Calculated properties

Q: What does r²SCAN give for tetragonal Zr$_3$GeO$_8$ (I-42m)?
A: The static relative permittivity is 23.1.

Task: estimate the r²SCAN+rVV10 result for tetragonal Pd$_2$SrAs$_2$ (I4/mmm).
Answer: mass per unit volume 7.63 g/cc, formation energy with respect to competing phases -3 meV atom⁻¹, E$_{coh}$ per atom 4.24 eV/atom and DOS at the Fermi level 0.36 per eV per atom

Q: What does a calculation of effective masses (r²SCAN on HSE06's structure, without spin-orbit coupling) give for monoclinic TlHS (P2$_1$/m)?
A: The ⟨m$_h$*⟩ (r²SCAN) is 0.55 m0, the electron density-of-states effective mass is 0.74 m0, the m*$_e$ along the lightest axis is 0.30 m0, the m*$_e$ along the heaviest axis is 0.66 m0, the interband spacing to the next-higher band at the electron band edge is 0.65 eV and the DOS effective mass m$_d$* for holes is 0.93 m0.

Q: What does HSE give for K2TiO3 (Pna21)?
A: The theoretical bandgap is 5.69 eV.

Q: What does GGA-PBEsol give for orthorhombic InZr$_3$N (Cmcm)?
A: The formation energy is -1.04 eV/atom.

Task: estimate the HSE06 with spin-orbit coupling result for trigonal Sn$_2$Bi$_2$PoTe$_4$ (P-3m1).
Answer: bandgap calculated using HSE06 with SOC 0.00 eV, E$_{inv}$ (HSE06, negative for inverted bands) -0.35 eV and HSE06 topologically non-trivial gap 0.00 eV

Task: estimate the GGA-PBEsol result for tetragonal Nb$_2$SiB$_2$ (P4/mbm).
Answer: cell volume per atom 11.3 Å^3/atom

Task: estimate the r²SCAN+rVV10 result for orthorhombic cesium lead fluoride (Amm2) (remark: without LO-TO splitting).
Answer: highest Γ-point phonon frequency 225 cm⁻¹